Computed values

CdPo (space group F$\bar{4}$3m) by r²SCAN+rVV10 => bulk modulus B 37 GPa
Nb$_3$LaO$_9$ (space group P2$_1$/m) by r2SCAN => highest principal lattice thermal conductivity (LTC) at 300 K from an r2SCAN phonon BTE calculation 2.06 W/mK
SrO$_3$ (space group Aea2), share: 35 by PBE0 with 35% exact exchange => PBE0 band gap with 35% exact exchange 6.45 eV
ScHfSb (space group P4/nmm), (001) surface by r²SCAN+rVV10 => γ$_{surf}$ 0.99 J m-2
Mn$_3$Na$_4$Sb$_2$O$_{10}$ (space group P$\bar{1}$) by r²SCAN+U => volumetric mass density 4.80 g cm⁻³, E$_{hull}$ (compound itself excluded from the hull) 43 meV per atom
Mn$_2$CuS$_4$ (100) surface (space group Fd$\bar{3}$m) by r2SCAN => γ$_{surf}$ 0.53 J m-2
InBrF2 (space group C2/m), (001) surface by r²SCAN+rVV10 => γ$_{surf}$ 0.08 J m-2
Co$_2$Mo$_3$N (space group P4$_1$32) by r²SCAN, from the optical spectrum => intraband plasma frequency 1.71 eV
Li$_3$Sb (space group P6$_3$/mmc) by strained cells' levels (r²SCAN, without spin-orbit coupling) => electron deformation potential 2.6 eV
ZnCd$_2$S$_3$ (space group Cc) by r²SCAN's bands fitted to HSE06's (with spin-orbit coupling) => HSE06+SOC band gap of the bands used 2.43 eV
In$_2$Ba$_2$Se$_5$ (space group Pbca) by Boltzmann equation in r²SCAN+rVV10 => fraction of the phonon thermal conductivity carried by interband tunneling at 300 K (r2SCAN BTE) 23.26 %, average frequency-normalised phonon linewidth at 300 K (Boltzmann transport, r2SCAN) 1.81 %
LiAg3O4 (space group P-1), (1-11) surface by r2SCAN => γ$_{surf}$ 0.70 J m-2